Q: What does r²SCAN+rVV10 give for Hf0.5Zr0.5O2:Ba (Pca2₁, 3.12% cation-site substitution, 1.56% of O sites vacant for charge balance) (clamped to the polar phase's (111) plane at +1% biaxial strain, in its own lowest orientation, one quasi-random Zr16Hf15BaO63 cell) (remark: not checked against measurements)?
A: The total energy difference with respect to the Pca2_1 ferroelectric film is 0.0 meV per formula unit.

Task: estimate the DFT (LDA) result for HfO2:Sc (Pca2₁, 12.5% cation-site substitution, 3.12% of O sites vacant for charge balance) (clamped to the polar phase's (001) plane at 0% biaxial strain, in its own lowest orientation, one quasi-random Hf28Sc4O62 cell) (remark: not checked against measurements).
Answer: total energy difference with respect to the Pca2_1 ferroelectric film 0.0 meV per formula unit

Q: What does DFT (PBEsol) give for antipolar orthorhombic (Pbca) HfO2 with Sc on 6.25% of the cation sites and compensating vacancies on 1.56% of the O sites (clamped to the polar phase's (001) plane at -1% biaxial strain, in its own lowest orientation, one quasi-random Hf30Sc2O63 cell) (remark: not checked against measurements)?
A: The total energy difference with respect to the Pca2_1 ferroelectric film is -18.0 meV per formula unit.

Task: estimate the HSE06 on r²SCAN+rVV10 geometries result for tetragonal-phase Hf0.5Zr0.5O2 with space group P42/nmc (clamped to the polar phase's (011) plane at -2% biaxial strain, in its own lowest orientation, one quasi-random Hf16Zr16O64 cell) (remark: the same calculation in r2SCAN+rVV10 missed its lab check).
Answer: total energy difference with respect to the Pca2_1 ferroelectric film 36.8 meV per formula unit

Q: What does HSE06 on r²SCAN+rVV10 geometries give for ZrO2:Lu (Pca2₁, 6.25% cation-site substitution, 1.56% of O sites vacant for charge balance) (clamped to the polar phase's (001) plane at 0% biaxial strain, in its own lowest orientation, one quasi-random Zr30Lu2O63 cell) (remark: not checked against measurements)?
A: The total energy difference with respect to the Pca2_1 ferroelectric film is 0.0 meV per formula unit.

Q: What does DFT (PBEsol) give for Sn-doped orthorhombic Pbcn HfO2 with 6.25% of cation sites doped (clamped to the polar phase's (001) plane at -2% biaxial strain, in its own lowest orientation, one quasi-random Hf30Sn2O64 cell) (remark: not checked against measurements)?
A: The total energy difference with respect to the Pca2_1 ferroelectric film is 6.6 meV per formula unit.

Q: What does DFT (PBEsol) give for tetragonal (P42/nmc) HfO2 with Y on 6.25% of the cation sites and Ta on 6.25% of the cation sites (clamped to the polar phase's (001) plane at -2% biaxial strain, in its own lowest orientation, one quasi-random Hf28Y2Ta2O64 cell) (remark: the same calculation in r2SCAN+rVV10 missed its lab check; the tetragonal cell is distorted, and is tetragonal only on average)?
A: The total energy difference with respect to the Pca2_1 ferroelectric film is 36.6 meV per formula unit.

Q: What does DFT (LDA) give for the antipolar Pbca phase of ZrO2 with Ga substituted on 6.25% of the cation sites and 1.56% of the O sites vacant for charge compensation (clamped to the polar phase's (111) plane at +2% biaxial strain, in its own lowest orientation, one quasi-random Zr30Ga2O63 cell) (remark: not checked against measurements)?
A: The total energy difference with respect to the Pca2_1 ferroelectric film is 9.5 meV per formula unit.

Q: What does DFT (r2SCAN) give for tetragonal P42/nmc HfO2 with La substituting 6.25% of the cation sites and charge-compensating vacancies on 1.56% of the O sites (clamped to the polar phase's (111) plane at -3% biaxial strain, in its own lowest orientation, one quasi-random Hf30La2O63 cell) (remark: the same calculation in r2SCAN+rVV10 missed its lab check; the tetragonal cell is distorted, and is tetragonal only on average)?
A: The total energy difference with respect to the Pca2_1 ferroelectric film is -5.0 meV per formula unit.

Task: estimate the DFT (r2SCAN) result for antipolar orthorhombic (Pbca) Hf0.5Zr0.5O2 with Ca on 6.25% of the cation sites and compensating vacancies on 3.12% of the O sites (clamped to the polar phase's (001) plane at +2% biaxial strain, in its own lowest orientation, one quasi-random Hf15Zr15Ca2O62 cell) (remark: not checked against measurements).
Answer: total energy difference with respect to the Pca2_1 ferroelectric film -28.3 meV per formula unit

Task: estimate the r²SCAN+rVV10 result for antipolar orthorhombic (Pbca) HfO2 with Gd on 6.25% of the cation sites and compensating vacancies on 1.56% of the O sites (clamped to the polar phase's (001) plane at +2% biaxial strain, in its own lowest orientation, one quasi-random Hf30Gd2O63 cell) (remark: not checked against measurements).
Answer: total energy difference with respect to the Pca2_1 ferroelectric film -24.4 meV per formula unit

Q: What does DFT (PBEsol) give for tetragonal (P42/nmc) HfO2 doped with 12.5 at.% Ce (cation basis) (clamped to the polar phase's (111) plane at +2% biaxial strain, in its own lowest orientation, one quasi-random Hf28Ce4O64 cell) (remark: the same calculation in r2SCAN+rVV10 missed its lab check; the tetragonal cell is distorted, and is tetragonal only on average)?
A: The total energy difference with respect to the Pca2_1 ferroelectric film is 21.9 meV per formula unit.

Q: What does r²SCAN+rVV10 give for polar orthorhombic (Pca21) ZrO2 with Ca on 6.25% of the cation sites and compensating vacancies on 3.12% of the O sites (clamped to the polar phase's (111) plane at 0% biaxial strain, in its own lowest orientation, one quasi-random Zr30Ca2O62 cell) (remark: not checked against measurements; the polar phase is strongly distorted; the best-oriented polar phase is strongly distorted)?
A: The total energy difference with respect to the Pca2_1 ferroelectric film is 0.0 meV per formula unit.

Task: estimate the DFT (PBEsol) result for HfO2:Y (Pca2₁, 12.5% cation-site substitution, 3.12% of O sites vacant for charge balance) (clamped to the polar phase's (001) plane at 0% biaxial strain, in its own lowest orientation, one quasi-random Hf28Y4O62 cell) (remark: not checked against measurements).
Answer: total energy difference with respect to the Pca2_1 ferroelectric film 0.0 meV per formula unit

Task: estimate the r²SCAN+rVV10 result for polar orthorhombic (Pca21) HfO2 with Al on 6.25% of the cation sites and Nb on 6.25% of the cation sites (clamped to the polar phase's (001) plane at 0% biaxial strain, in its own lowest orientation, one quasi-random Hf28Al2Nb2O64 cell) (remark: not checked against measurements).
Answer: total energy difference with respect to the Pca2_1 ferroelectric film 0.0 meV per formula unit

Q: What does DFT (PBEsol) give for tetragonal P42/nmc Hf0.5Zr0.5O2 with Sr substituting 3.12% of the cation sites and charge-compensating vacancies on 1.56% of the O sites (clamped to the polar phase's (111) plane at -1% biaxial strain, in its own lowest orientation, one quasi-random Zr16Hf15SrO63 cell) (remark: the same calculation in r2SCAN+rVV10 missed its lab check; the tetragonal cell is distorted, and is tetragonal only on average)?
A: The total energy difference with respect to the Pca2_1 ferroelectric film is 26.3 meV per formula unit.

Task: estimate the DFT (LDA) result for tetragonal (P42/nmc) Hf0.5Zr0.5O2 with Sc on 12.5% of the cation sites and compensating vacancies on 3.12% of the O sites (clamped to the polar phase's (111) plane at +2% biaxial strain, in its own lowest orientation, one quasi-random Hf14Zr14Sc4O62 cell) (remark: the same calculation in r2SCAN+rVV10 missed its lab check; the polar phase is strongly distorted; the tetragonal cell is distorted, and is tetragonal only on average).
Answer: total energy difference with respect to the Pca2_1 ferroelectric film -20.1 meV per formula unit

Q: What does DFT (LDA) give for the antipolar Pbca phase of HfO2 with In substituted on 6.25% of the cation sites and 1.56% of the O sites vacant for charge compensation (clamped to the polar phase's (001) plane at +2% biaxial strain, in its own lowest orientation, one quasi-random Hf30In2O63 cell) (remark: not checked against measurements)?
A: The total energy difference with respect to the Pca2_1 ferroelectric film is -22.6 meV per formula unit.

Q: What does DFT (r2SCAN) give for O-deficient, La-doped monoclinic ZrO2 (P21/c), 6.25% of cation sites holding La and 1.56% of O sites empty for charge neutrality (clamped to the polar phase's (111) plane at 0% biaxial strain, in its own lowest orientation, one quasi-random Zr30La2O63 cell) (remark: not checked against measurements; the monoclinic phase is strongly distorted)?
A: The total energy difference with respect to the Pca2_1 ferroelectric film is 60.3 meV per formula unit.

Q: What does DFT (PBEsol) give for (La, Ta) co-doped monoclinic ZrO2 (P21/c) with 6.25% La and 6.25% Ta on the cation sites (clamped to the polar phase's (001) plane at +2% biaxial strain, in its own lowest orientation, one quasi-random Zr28La2Ta2O64 cell) (remark: not checked against measurements)?
A: The total energy difference with respect to the Pca2_1 ferroelectric film is -64.8 meV per formula unit.

Task: estimate the HSE06 on r²SCAN+rVV10 geometries result for tetragonal (P42/nmc) Hf0.5Zr0.5O2 doped with 12.5 at.% Ti (cation basis) (clamped to the polar phase's (111) plane at 0% biaxial strain, in its own lowest orientation, one quasi-random Hf14Zr14Ti4O64 cell) (remark: the same calculation in r2SCAN+rVV10 missed its lab check; the tetragonal cell is distorted, and is tetragonal only on average).
Answer: total energy difference with respect to the Pca2_1 ferroelectric film 13.0 meV per formula unit

Q: What does HSE06 on r²SCAN+rVV10 geometries give for tin-doped ZrO2, antipolar orthorhombic phase (Pbca), dopant concentration 6.25% of cation sites (clamped to the polar phase's (001) plane at 0% biaxial strain, in its own lowest orientation, one quasi-random Zr30Sn2O64 cell) (remark: not checked against measurements)?
A: The total energy difference with respect to the Pca2_1 ferroelectric film is -2.2 meV per formula unit.